Computed values

Q: What does a mean-field microkinetic model on rev-vdW-DF2 (worse than guessing on published processes) give for thermal (plasma-free) ALD of Mo on the (111) face of molybdenum with each Mo((CH3)3CN)2(N(CH3)2)2 dose followed by a dose of N2H4 (doses: 10 Pa for 2 s then 100 Pa for 10 s, with 5 s purges) (remark: this model missed its lab check; the model has no sink for the precursor's carbon, so any that stays limits growth; saturation is unsure, as dense layers rebuild the surface; no growth of Mo, with solid MoC favoured; that may be false, as this functional puts deposition too far uphill)?
A: The net per-cycle Mo growth at 300 °C is 0.00 atoms/nm² and the net per-cycle Mo growth at 400 °C is 0.00 atoms/nm².